When the H-vacancy pair (H_i–V_As) in zinc-blende AlAs (most stable configuration of each charge state) is calculated with DFT-HSE06 (remark: not checked against measurements), the CTL (+2/0) referenced to the valence band edge, cell volume changed hydrostatically by -1.5% is 0.788 eV, the CTL (+2/0) referenced to the valence band edge, cell volume changed hydrostatically by +1.5% is 0.974 eV, the thermodynamic transition level +2/0 above the valence band edge for +2% biaxial strain on (001), in the most stable defect orientation is 0.818 eV, the CTL (+2/0) from the valence band edge at -1% strain, [110] uniaxial loading, most favourable orientation is 0.749 eV and the CTL (+2/0) from the valence band edge at +1% strain, [110] uniaxial loading, most favourable orientation is 0.866 eV.

We ran DFT-HSE06 on the C-C pair (C_Al–C_Al) in alpha-Al2O3 (most stable configuration of each charge state) (remark: the supercell may bias an open shell's anisotropy; not checked against measurements) and found that its CTL (+4/+3) referenced to the valence band edge, cell volume changed hydrostatically by -1.5% is 0.029 eV, its CTL (+4/+3) referenced to the valence band edge, cell volume changed hydrostatically by +1.5% is 0.157 eV, its ε(+4/+3) − E_VBM at +2% biaxial (001) strain is 0.094 eV, its CTL (+4/+3) from the valence band edge at -1% strain, [100] uniaxial loading, most favourable orientation is 0.052 eV and its CTL (+4/+3) from the valence band edge at +1% strain, [100] uniaxial loading, most favourable orientation is 0.083 eV.

We ran DFT-HSE06 on substitutional Fe on the Si site (Fe_Si) in 4H-SiC (P63mc) (most stable configuration of each charge state) (remark: the spin is unsure; not checked against measurements) and found that its CTL (+1/0) referenced to the valence band edge, cell volume changed hydrostatically by -1.5% is 0.563 eV, its CTL (+1/0) referenced to the valence band edge, cell volume changed hydrostatically by +1.5% is 0.514 eV, its ε(+1/0) − E_VBM at -2% biaxial (001) strain is 0.598 eV, its ε(+1/0) − E_VBM at +2% biaxial (001) strain is 0.332 eV, its CTL (+1/0) from the valence band edge at -1% strain, [100] uniaxial loading, most favourable orientation is 0.446 eV and its CTL (+1/0) from the valence band edge at +1% strain, [100] uniaxial loading, most favourable orientation is 0.432 eV.

We ran DFT-HSE06 on the Si-C pair (Si_Al–C_N) in wurtzite AlN (most stable configuration of each charge state) (remark: the pair may not be bound; not checked against measurements) and found that its CTL (+2/+1) referenced to the valence band edge, cell volume changed hydrostatically by -1.5% is 0.015 eV, its CTL (+2/+1) referenced to the valence band edge, cell volume changed hydrostatically by +1.5% is 0.082 eV, its ε(+2/+1) − E_VBM at -2% biaxial (001) strain is 0.204 eV, its CTL (+2/+1) from the valence band edge at -1% strain, [100] uniaxial loading, most favourable orientation is 0.124 eV and its CTL (+2/+1) from the valence band edge at +1% strain, [100] uniaxial loading, most favourable orientation is 0.043 eV.